{"compound": "dihafnium silicide", "space_group": "I4/mcm", "system": "0.2 at% Hf above stoichiometry", "method": "RPBE + transition-state theory with r²SCAN vibrations", "remark": "the same calculation in r2SCAN missed its lab check on diffusion in compounds; a lower path may exist", "E_a(Hf, ∥ c, 300 °C) for net transport, non-tracer [eV]": 2.31, "log₁₀ of the c-axis Hf diffusivity for net mass transport (not the tracer diffusivity) in cm²/s at 100 °C": -34.6, "log₁₀ of the c-axis Hf diffusivity for net mass transport (not the tracer diffusivity) in cm²/s at 300 °C": -23.7, "log₁₀ of the c-axis Hf diffusivity for net mass transport (not the tracer diffusivity) in cm²/s at 400 °C": -20.7}